Calculated properties

1. tetragonal NbPd3(001) on a cubic GaP(100) substrate: r2SCAN+rVV10 with HSE06 band edges (remark: this method failed a lab check: a barrier's change between two metals on one substrate) electron Schottky barrier 1.57 eV, hole Schottky barrier 0.64 eV
2. arsenene monolayer in contact with Zn(0001): r2SCAN+rVV10 with HSE06 band edges (remark: this method failed a lab check: a barrier's change between two contacts, against spectra) electron Schottky barrier 0.625 eV, hole Schottky barrier 1.48 eV
3. tetragonal La2BiO2(101) on a cubic ZnS(110) substrate: r2SCAN+rVV10 with HSE06 band edges (remark: this method failed a lab check: a barrier's change between two metals on one substrate) electron Schottky barrier 0.89 eV, hole Schottky barrier 2.52 eV
4. tetragonal ZnGeAs2(110) deposited on tetragonal Si3Ge(112) [diamond structure (110)]: r2SCAN+rVV10 with HSE06 band edges (remark: not checked against measurements) Ev(film) - Ev(substrate) -0.01 eV, Ec(film) - Ec(substrate) 0.19 eV